1. monoclinic Al2 Ga1 Te3 (C2/m): r²SCAN+D3(BJ) effective mass of electrons 0.36 m_0
2. orthorhombic La1 Se3 Y1 (Pnma): r2SCAN (remark: doubtful: two programs disagree under PBEsol) effective mass of electrons 1.22 m_0
3. Cs3RbN6Br2 (P4): r²SCAN+D3(BJ) (remark: doubtful) effective mass of electrons 0.74 m_0
4. monoclinic ordered MgSe<sub>1.5</sub>S<sub>0.5</sub> (Pm): HSE06 effective mass of electrons 0.21 m_0
5. monoclinic Cd1 Mg1 Te3 Zn1 (Cm): r²SCAN+D3(BJ) effective mass of electrons 0.14 m_0
6. tetragonal I1 O2 Sb1 Sn1 (I4mm): revTPSS effective mass of electrons 0.26 m_0
7. tetragonal As2 Ca2 K1 Rb1 (P4mm): WC effective mass of electrons 0.23 m_0
8. cubic Al1 Co1 Li1 V1 (F-43m): PBEsol (remark: doubtful: the gap is so narrow that the bands may be inverted) effective mass of electrons 0.50 m_0